DFT results

* CuAg2InTiSe4 [P-42m]: WC (remark: doubtful: it includes the strain energy of another functional's geometry) energy of mixing ΔE_mix (reference states: Ag3InTiSe4 and Cu3InTiSe4, both in space group P-43m) -20.09 meV/atom